Computed values

1. Rh(CH2CHCH2)(CO)2(ads) → Rh(CO)2(ads) + CH2CHCH2(ads) on O-covered Rh(211), initial O coverage 7.5 atoms nm⁻², 1.07 nm² of surface per periodic cell: harmonic transition-state theory on rev-vdW-DF2 (remark: this method missed its lab check on clean surfaces' barriers; the layer rearranges into a higher form than its reference, and a lower one may exist; may be too fast, as any rise to the separated fragments isn't counted) log₁₀ of the forward rate constant kf (s⁻¹) at 200 °C 10.4, log₁₀ of the forward rate constant kf (s⁻¹) at 300 °C 11.0, log₁₀ of the forward rate constant kf (s⁻¹) at 400 °C 11.4, log10(reaction probability per collision from the gas) at 300 °C, site blocking by the layer ignored 0.0
2. corundum (Al2O3), pair made of a gallium substitutional on aluminum and a zirconium substitutional on aluminum, most favourable atomic arrangement for each defect charge: HSE06 (remark: not checked against measurements) lowest eigenvalue of the elastic dipole tensor in charge state -1, with the Fermi level at the VBM (positive for lattice expansion) 22.9 eV, intermediate principal component of the defect elastic dipole in charge state -1, Fermi energy at the valence-band maximum, positive for a defect that expands the host 42.0 eV, largest principal value of the elastic dipole tensor in charge state -1 with the Fermi level at the VBM (positive for lattice expansion) 42.0 eV
3. solution-phase equilibrium [Cr(C3H2O4)(H2O)4]⁺ ⇄ [Cr(C3H2O4)(OH)(H2O)3] + H⁺ (solvent: water), ligand, in any protonation state: malonate: ωB97M-V/C-PCM//B3LYP-D4 with no outer waters and a literature proton hydration energy (remark: the same calculation in ωB97M-V/SMD missed its lab check) acid dissociation constant (pKa) at 25 °C -2.1
4. Si(100)-(2×1), with one OH and one H on each dimer, and every OH on the same side of the row, C atom (in a molecule with no bond to the surface; bonded to N and 2 C; C-N 1.37 Å, C-C 1.40 to 1.41 Å) of intact adsorbed benzotriazole, coverage 0.85 per nm²: PBEsol ΔSCF on r2SCAN+rVV10 geometries (remark: not checked against measurements; the surface is metastable, as it has a lower form) core-level C 1s binding-energy shift (relative to C bonded to N and 2 C in gaseous benzotriazole, 1.38, 1.40 and 1.41 Å from its heavy neighbours) -0.48 eV